Task: estimate the GGA-PBEsol result for a (110)-oriented slab of Tl5BiTe4 (approximately 9 Å thick, indexed in the unit cell of the ordered structure).
Answer: electron affinity (EA) 3.68 eV

Q: What does PBEsol+DMFT give for the PdCo2NiGe2 (11-20) surface in P3m1 (film thickness 4.0 Å)?
A: The maximum long-time d-shell magnetic moment in the paramagnetic phase is 1.117 μB, the instantaneous d-shell moment (maximum over sites) is 1.674 μB and the quasiparticle mass enhancement factor m*/mb is 2.842.

Task: estimate the MEAM (force field) result for the PtNi2 (1 0 0) surface in C2/m (film thickness 7.7 Å).
Answer: specific surface energy 2.18 J/m2

Q: What does GGA-PBEsol give for Ti3Pt in Pm-3n?
A: The near-Fermi-level density of states (DOS, window half-width ≈ 0.4 eV) is 1.206 states/eV per atom, the GH is 64.50 GPa, the E_Hill is 172.1 GPa, the C11 is 275.2 GPa, the C12 is 121.0 GPa and the C44 is 57.24 GPa.

Q: What does DFT-LDA give for Ba4Sr8MgIn3 in I4mm?
A: The near-Fermi-level density of states (DOS, window half-width ≈ 0.4 eV) is 1.005 states/eV per atom.

Task: estimate the HSE result for Ga substituting for Ge (3-fold site) in LaPtGe2 in P21/m (1 in 16).
Answer: near-Fermi-level density of states (DOS, window half-width ≈ 0.4 eV) 0.313 states/eV per atom

Task: estimate the HSE result for the point defect Va_N^0 (site 6 of 7) in YSc5InN7 in Cm (28-atom host supercell, chemical potentials taken from the elemental phases) (remark: doubtful: it includes the strain energy of another functional's geometry).
Answer: energy of formation 2.47 eV

Q: What does r²SCAN give for the (11-20) surface of Ca5Mg in P-6m2 (7.6 Å film)?
A: The specific surface energy is 0.51 J/m2.

Task: estimate the MS-PBEl result for ScAgF4 in P21/c.
Answer: calculated minimum direct band gap 2.672 eV

Task: estimate the PBEsol+DMFT result for a (110)-oriented slab of CrTi2Te4 (~7 Å thick, indexed on the ordered crystal's axes, outermost Te replaced by S).
Answer: maximum long-time d-shell magnetic moment in the paramagnetic phase 4.108 μB and instantaneous d-shell moment (maximum over sites) 4.223 μB

Q: What does GGA-PBEsol give for the point defect Sr_i^0 in SrYAl4 in F-43m (24 atoms per supercell)?
A: The near-Fermi-level density of states (DOS, window half-width ≈ 0.4 eV) is 0.458 states/eV per atom.

Q: What does HISS give for Ba2S in P4/nmm?
A: The near-Fermi-level density of states (DOS, window half-width ≈ 0.4 eV) is 0.627 states/eV per atom.

Q: What does HSE give for Li2TlI2Cl in I-42m (remark: doubtful: the cell and its end members may not have kept one structure)?
A: The mixing enthalpy with respect to P-4m2 Li2TlI3 and P-4m2 Li2TlCl3 is 24.51 meV/atom.

Task: estimate the r2SCAN+rVV10 result for the point defect Au_Ni in Pt7Ni2 in P-31m (site fraction 1/6).
Answer: near-Fermi-level density of states (DOS, window half-width ≈ 0.4 eV) 0.941 states/eV per atom, DOS spin polarization near EF -25.49 %, net spin magnetic moment per cell 11.3 μB and maximum local spin moment 1.244 μB

Q: What does GGA-PBEsol give for the FePt4Pd4 (1 1 0) surface in I4/mmm (film thickness 11.6 Å)?
A: The total magnetic moment per atom is 0.56 μ_B/atom.

Task: estimate the GGA-PBEsol result for Ru substituting for Sr in tetragonal SrHfO3 in I4/mcm (1 in 6).
Answer: net spin magnetic moment per cell 3.997 μB and maximum local spin moment 3.198 μB

Q: What does GGA-PBEsol give for the point defect Pt_Pd^0 in a sheet of Pt3PdSe8 (48-atom host supercell, chemical potentials taken from the elemental phases)?
A: The energy of formation is -0.39 eV.

Task: estimate the HSE03 result for the (11-20) surface of Y4CuZn2Ga in R-3m (12.4 Å film).
Answer: near-Fermi-level density of states (DOS, window half-width ≈ 0.2 eV) 0.707 states/eV per atom

Task: estimate the MS-B86bl result for the point defect Sn_In in In4PAs2Sb in I-42m (site fraction 1/16).
Answer: calculated ε(lowest unoccupied) − ε(highest occupied) 0.000 eV

Q: What does r2SCAN+D3(BJ) give for the point defect Cl_S (site 1 of 2) in a sheet of TiS2I2 (site fraction 1/12) (remark: doubtful)?
A: The ionisation energy is 5.79 eV.

Task: estimate the r²SCAN result for CaAs2 in Pnma.
Answer: unit-cell parameter a 6.950 angstrom, lattice parameter b 3.781 angstrom and unit cell dimension c 10.57 angstrom

Q: What does GGA-PBEsol give for the (110) surface of CsBaIrH6 in F-43m (11.7 Å film)?
A: The electron affinity (EA) is 1.47 eV.

Q: What does HSEsol give for the point defect Sn_Ta^0 in TaSn2 in I4/mcm (24 atoms per supercell)?
A: The near-Fermi-level density of states (DOS, window half-width ≈ 0.4 eV) is 0.445 states/eV per atom.

Q: What does GGA-PBEsol give for a neutral In vacancy (site 2 of 2) in Sc3In3Ga2N8 in P2/m (32-atom cell, from the pure elements) (remark: doubtful)?
A: The energy of formation is 3.63 eV.